Calculated properties

crystal & symmetry & system & functional & calculated minimum direct energy gap [eV] \\
\hline
trigonal Zn₂HgCdS₄ & P3m1 & +2% biaxial strain in the (0001) plane & PBEsol+D3(BJ) & 0.865 \\